With PET-OMat-S (machine-learned potential), we obtain for Zr3CuAu5Al3 [Imm2] a volume of 17.9 Å^3/atom.